Simulation summary

W2Re (Fmmm, no. 69), (001) surface, 19.8 Å film / DFT-LDA / surface energy per unit area: 3.73 J/m2